First-principles data

Calculations on a P dopant on a S site (site 2 of 3) in Zr₂TiS₆ (P-3m1) (1-in-24 replacement) with vdW-DF2 (remark: doubtful) yield a substitution energy of 2.57 eV.
Calculations on a Ga dopant on a Hg site (site 1 of 4) in ordered Cd₀.₁₂₅Hg₀.₅Zn₀.₃₇₅Te (Cm) (1-in-12 replacement) with r²SCAN (remark: doubtful) yield a substitution energy of 0.15 eV.
With r²SCAN+rVV10, we obtain for S substituting for As in In3AlN3As (P3m1) (1 in 4) a substitution energy of -1.69 eV.
With PET-OMat-S (machine-learned potential), we obtain for P substituting for S (next to 4 Cd) in CdZnS2 (Pmm2) (1 in 12) a substitution energy of 2.08 eV.
With r²SCAN+rVV10, we obtain for a Li dopant on an As site (8-fold site) in NbAs₂ (C2/m) (1-in-24 replacement) a substitution energy of 2.33 eV.
With r²SCAN, we obtain for a Si dopant on a Mg site in CaIrO3-type MgGeO₃ (1-in-6 replacement) a substitution energy of 4.74 eV.
Calculations on Se substituting for S (site 3 of 6) in Sn2S3Te (P3m1) (1 in 18) with HSE06+D3(BJ) yield a substitution energy of 0.23 eV.
With PBEsol, we obtain for an In dopant on an Al site (6-fold site) in andalusite (Al₂SiO₅) (1-in-8 replacement) a substitution energy of 4.34 eV.
Calculations on Pb substituting for Bi in LiGeBiTe3 (P3m1) (1 in 4) with MACE-MPA-0 (machine-learned potential) yield a substitution energy of -0.14 eV.
Calculations on a Bi dopant on a Sn site (site 2 of 3) in Sn₃Ge₄Se₂Te₅ (Cm) (1-in-9 replacement) with LDA (remark: doubtful: it includes the strain energy of another functional's geometry) yield a substitution energy of 0.64 eV.
With PET-OMAD-S (machine-learned potential), we obtain for Bi substituting for Cu in stannite Cu2HgSiTe4 (I-42m) (1 in 8) a substitution energy of 1.57 eV.
Calculations on Zr substituting for Ti in Nb3TiC2Ge2 (P3m1) (1 in 4) with HSE06 yield a substitution energy of 0.05 eV.
With HSE06, we obtain for Fe substituting for Co in TiTaRuCo (Pmmm) (1 in 8) (remark: doubtful: it includes the strain energy of another functional's geometry) a substitution energy of 0.99 eV.
Calculations on an Au dopant on an Ag site in SrAgSi (I-4m2) (1-in-10 replacement) with r²SCAN yield a substitution energy of -0.96 eV.
Calculations on a Hg dopant on a Zn site in hexagonal ZnTiO₃ (1-in-8 replacement) with r²SCAN+D3(BJ)-ATM yield a substitution energy of 3.26 eV.
Calculations on an Ag dopant on a Zn site in ordered Mg₀.₅Zn₀.₅Ni₂ (F-43m) (1-in-4 replacement) with LDA (remark: doubtful: it includes the strain energy of another functional's geometry) yield a substitution energy of 0.45 eV.